DFT results

Compound, Functional, Remark, log10 of the forward rate constant in s⁻¹ at 200 °C, log10 of the forward rate constant in s⁻¹ at 300 °C, log10 of the forward rate constant in s⁻¹ at 400 °C, "log10 of the reverse rate constant in s⁻¹ at 300 °C, per site at unit coverages"
elementary step CCF2* + * → CCF* + F* on Ir(100), harmonic transition-state theory on rev-vdW-DF2, this method missed its lab check on barriers, 5.6, 6.8, 7.7, 4.1